Calculated properties

N vacancy with added H near the Al2SiO5/GaN(0001) interface, distance from interface 1 1.5 Å, within GaN, (0001) Ga-face in contact with Al2SiO5
functional: DFT-r2SCAN
remark: one site in one model; the defect moves or rebonds away from this site; includes a wider rearrangement of the stack; the passivant doesn't stay bonded at the defect; its depth differs with its charge; not checked against measurements
energy required to remove the H atom to a free neutral atom at fixed defect charge +3: 0.85 eV
energy required to remove the H atom to a free neutral atom at fixed defect charge +2: 2.50 eV
hydrogen binding energy referenced to the free atom (Fermi energy at the GaN valence-band maximum, positive if favourable): 2.87 eV
BE w.r.t. free H atom (positive = bound, midgap EF in GaN): 1.69 eV

O vacancy with added H near the interface of SiO2 on relaxed Si0.25Ge0.75(001), a-SiO2 side of interface 1, d = 0.0 Å
functional: HISS
remark: one site in one model; not checked against measurements
energy required to remove the H atom to a free neutral atom at fixed defect charge 0: 1.07 eV
energy required to remove the H atom to a free neutral atom at fixed defect charge -1: 4.33 eV
hydrogen binding energy referenced to the free atom (Fermi energy at the Si0.25Ge0.75 valence-band maximum, positive if favourable): 1.71 eV
BE w.r.t. free H atom (positive = bound, midgap EF in Si0.25Ge0.75): 1.20 eV
E_bind(H) (isolated-atom reference, exothermic positive, EF = E_CBM of Si0.25Ge0.75): 1.75 eV

In_Si + H near the Si3N4/Si(001) interface, 3.9 Å on the silicon side of interface no. 1
functional: DFT-HSE06
remark: one site in one model; not checked against measurements
energy required to remove the H atom to a free neutral atom at fixed defect charge 0: 3.17 eV
binding energy Eb with respect to a free H atom (EF at the Si VBM, Eb > 0 if bound): 2.75 eV
E_bind (isolated H atom reference, EF = EV + Eg/2 of Si, > 0 if bound): 2.78 eV
binding energy Eb with respect to a free H atom (EF at the Si CBM, Eb > 0 if bound): 2.22 eV

F on N's site with added H near the interface of Al2O3 on GaN(0001), distance from interface 1 6.2 Å, within GaN, (0001) Ga-face in contact with Al2O3
functional: DFT-HSE06
remark: one site in one model; not checked against measurements
energy required to remove the H atom to a free neutral atom at fixed defect charge +1: 2.62 eV
hydrogen binding energy referenced to the free atom (Fermi energy at the GaN valence-band maximum, positive if favourable): 2.45 eV
BE w.r.t. free H atom (positive = bound, midgap EF in GaN): 1.38 eV
E_bind(H) (isolated-atom reference, exothermic positive, EF = E_CBM of GaN): 1.81 eV

O dangling bond (backed by one Si) with added H near the interface of SiO2 on 3C-SiC(001), a-SiO2 side of interface 1, d = 3.6 Å
functional: HISS
remark: one site in one model; a lower structure may be missing; the same calculation in HSE06 missed its lab check
energy required to remove the H atom to a free neutral atom at fixed defect charge 0: 5.56 eV
binding energy (positive if bound) relative to a free H atom (Fermi level at the VBM of 3C-SiC): 5.56 eV
binding energy (positive if bound) relative to a free H atom (Fermi level at mid-gap of 3C-SiC): 5.56 eV

O on N's site with added H near the interface of Si3N4 on the polar faces of GaN, distance from interface 2 6.0 Å, within GaN, (000-1) N-face in contact with Si3N4
functional: DFT-r2SCAN
remark: one site in one model; not checked against measurements
energy required to remove the H atom to a free neutral atom at fixed defect charge +1: -0.47 eV
hydrogen binding energy referenced to the free atom (Fermi energy at the GaN valence-band maximum, positive if favourable): 2.82 eV
BE w.r.t. free H atom (positive = bound, midgap EF in GaN): 1.64 eV
E_bind(H) (isolated-atom reference, exothermic positive, EF = E_CBM of GaN): 1.17 eV

N_O with added H near the a-Al2O3/a-InGaZnO4 interface, a-InGaZnO4 side of interface 1, d = 0.2 Å
functional: DFT-HSE06
remark: one site in one model; includes a wider rearrangement of the stack; its depth differs with its charge; the passivant doesn't stay bonded at the defect; an unsure charge correction; not checked against measurements
binding energy of H relative to a free H atom (positive if bound), Fermi level at the VBM of amorphous InGaZnO4: 5.19 eV
binding energy Eb referenced to an isolated H atom, positive for a bound state, for the Fermi level at the middle of the amorphous InGaZnO4 band gap: 3.88 eV

an O vacancy with added H near the interface of orthorhombic Hf0.5Zr0.5O2(100) on amorphous SiO2, 1.9 Å into the amorphous SiO2 from interface 1
functional: DFT-HSE06
remark: one site in one model; the defect moves or rebonds away from this site; a nearby site is lower; a lower state of another sort isn't counted; the passivant doesn't stay bonded at the defect; not checked against measurements
binding energy (positive if bound) relative to a free H atom (Fermi level at the VBM of orthorhombic Hf0.5Zr0.5O2): 4.84 eV

oxygen vacancy with an added hydrogen atom near the interface of amorphous Al2O3 deposited on β-Ga2O3(-201), a-Al2O3 side of interface 1, d = 3.1 Å
functional: DFT-HSE06
remark: one site in one model; a lower structure may be missing; the passivant doesn't stay bonded at the defect; not checked against measurements
energy required to remove the H atom to a free neutral atom at fixed defect charge +2: 0.33 eV

B on Si's site with added H near the interface of pseudomorphic Si0.75Ge0.25 on Si(001), distance from interface 1 into the Si0.75Ge0.25: 3.4 Å
functional: HISS
remark: one site in one model; the passivant doesn't stay bonded at the defect; its rebonding leaves an atom further out short of a bond; not checked against measurements
energy required to remove the H atom to a free neutral atom at fixed defect charge -1: 0.30 eV

C_O with added H near the a-HfO2/a-InGaZnO4 interface, a-InGaZnO4 side of interface 1, d = 0.9 Å
functional: DFT-r2SCAN
remark: one site in one model; includes a wider rearrangement of the stack; its depth differs with its charge; the passivant doesn't stay bonded at the defect; not checked against measurements
binding energy of H relative to a free H atom (positive if bound), Fermi level at the VBM of amorphous InGaZnO4: 4.35 eV

H-decorated O vacancy near the interface of amorphous SiO2 on amorphous InGaZnO4, a-SiO2 side of interface 2, d = 5.6 Å
functional: DFT-HSE06
remark: one site in one model; the passivant doesn't stay bonded at the defect; not checked against measurements
binding energy of H relative to a free H atom (positive if bound), Fermi level at the VBM of amorphous InGaZnO4: 3.78 eV
binding energy Eb referenced to an isolated H atom, positive for a bound state, for the Fermi level at the middle of the amorphous InGaZnO4 band gap: 2.47 eV

P on Si's site with added H near the interface of Si4O5N2 on Si(001), 3.5 Å into the Si from interface 1
functional: DFT-HSE06
remark: one site in one model; not checked against measurements
energy required to remove the H atom to a free neutral atom at fixed defect charge +1: 0.95 eV

H-decorated V_P near the In-terminated interface of Al2O3 on InP(001), 2.0 Å into InP from interface 1 (cation-terminated top (001) face of InP, in contact with Al2O3)
functional: HISS
remark: one site in one model; includes a wider rearrangement of the stack; the passivant doesn't stay bonded at the defect; its depth differs with its charge; not checked against measurements
BE w.r.t. free H atom (positive = bound, midgap EF in InP): 1.98 eV

O vacancy with added H near the interface of Al2O3 on GaAs(001) terminated by Ga, 0.1 Å into the amorphous Al2O3 from interface 1, the upper cation-terminated (001) face of GaAs against Al2O3
functional: DFT-HSE06
remark: one site in one model; includes a wider rearrangement of the stack; not checked against measurements
energy required to remove the H atom to a free neutral atom at fixed defect charge +1: 2.15 eV
energy required to remove the H atom to a free neutral atom at fixed defect charge 0: 1.59 eV

an O vacancy with added H near the interface of amorphous HfO2 on amorphous SiO2 (model 2), 0.3 Å into the amorphous HfO2 from interface 1
functional: DFT-HSE06
remark: one site in one model; a lower structure may be missing; not checked against measurements
binding energy Eb referenced to an isolated H atom, positive for a bound state, for the Fermi level at the middle of the amorphous HfO2 band gap: 2.37 eV